tetragonal LaY₂TiO [P4/mmm], on the lattice of LaY2ZrO by HSE → calculated energy band gap 0.0 eV